[HSE06 hybrid DFT] Al3InP4 (P-43m), vanadium-on-Al substitution, an ordered alloy (remark: this method missed its lab check on levels): E_ZPL (hole capture, initial charge -1) = 1.81 eV, relaxation energy for hole capture in charge state -1 = 0.18 eV, average phonon energy for hole capture in charge state -1 = 41 meV, lower bound on the electron–phonon coupling strength (Huang–Rhys S) for hole capture at defect charge -1 = 4.4, classical barrier height E_b for nonradiative h⁺ capture at q = -1 = 3.70 eV, luminescence peak if a centre of charge -1 captures a hole radiatively = 1.63 eV
[DD-RSH-CAM] AlGa3P4 (P-43m), B_{P}, an ordered alloy: 0–0 transition energy for electron capture starting from charge state -1 = 1.50 eV, relaxation energy for electron capture in charge state -1 = 0.26 eV, mean phonon energy ħω for electron capture at q = -1 = 49 meV, lower bound to the Huang-Rhys S factor for electron capture at a centre in charge state -1 = 5.4, classical electron capture barrier for charge state -1 = 1.48 eV, PL band maximum ħω_max for radiative capture of a CBM electron in charge state -1 = 1.24 eV
[DD-RSH-CAM] HZO (Cmmm), Ce_{Zr} (remark: not checked against measurements): E_ZPL (hole capture, initial charge -1) = 4.20 eV, relaxation energy for hole capture in charge state -1 = 1.36 eV, average phonon energy for hole capture in charge state -1 = 78 meV, lower bound on the electron–phonon coupling strength (Huang–Rhys S) for hole capture at defect charge -1 = 17.3, classical barrier height E_b for nonradiative h⁺ capture at q = -1 = 1.48 eV, luminescence peak if a centre of charge -1 captures a hole radiatively = 2.84 eV
[r²SCAN with HSE06 band edges] rhombohedral barium titanium oxide (R3m), Ni_{Ba} (remark: this method missed its lab check on levels): 0–0 transition energy for electron capture starting from charge state +1 = 2.21 eV, relaxation energy for electron capture in charge state +1 = 1.19 eV, mean phonon energy ħω for electron capture at q = +1 = 67 meV, lower bound to the Huang-Rhys S factor for electron capture at a centre in charge state +1 = 17.7, classical electron capture barrier for charge state +1 = 0.22 eV, photoluminescence linewidth at 300 K for recombination of a conduction-band electron with the defect in charge state +1 = 0.72 eV
[r²SCAN+rVV10 with HSE06 band edges] aluminum antimonide, Mo_{Al}: 0–0 transition energy for electron capture starting from charge state +1 = 0.94 eV
[r²SCAN with HSE06 band edges] Zn4SeS3 (P-43m), Pd_{Zn}, an ordered alloy: E_ZPL (hole capture, initial charge -1) = 1.59 eV, relaxation energy for hole capture in charge state -1 = 0.27 eV, average phonon energy for hole capture in charge state -1 = 28 meV, lower bound on the electron–phonon coupling strength (Huang–Rhys S) for hole capture at defect charge -1 = 9.6, classical barrier height E_b for nonradiative h⁺ capture at q = -1 = 1.63 eV, FWHM at 300 K of the luminescence from hole capture by a centre of charge -1 = 0.29 eV
[r²SCAN with HSE06 band edges] GaAl3P4 (P-43m), Pd on Ga's site, an ordered alloy: 0–0 transition energy for electron capture starting from charge state 0 = 1.16 eV, relaxation energy for electron capture in charge state 0 = 0.18 eV, mean phonon energy ħω for electron capture at q = 0 = 38 meV, lower bound to the Huang-Rhys S factor for electron capture at a centre in charge state 0 = 4.8, classical electron capture barrier for charge state 0 = 1.32 eV, photoluminescence linewidth at 300 K for recombination of a conduction-band electron with the defect in charge state 0 = 0.25 eV
[r²SCAN with HSE06 band edges] Al8SbAs7 (F-43m), W_{i}, an ordered alloy (remark: a lower state may be missing): E_ZPL (hole capture, initial charge 0) = 1.06 eV, relaxation energy for hole capture in charge state 0 = 0.15 eV, average phonon energy for hole capture in charge state 0 = 38 meV, lower bound on the electron–phonon coupling strength (Huang–Rhys S) for hole capture at defect charge 0 = 4.1, classical barrier height E_b for nonradiative h⁺ capture at q = 0 = 1.32 eV, FWHM at 300 K of the luminescence from hole capture by a centre of charge 0 = 0.23 eV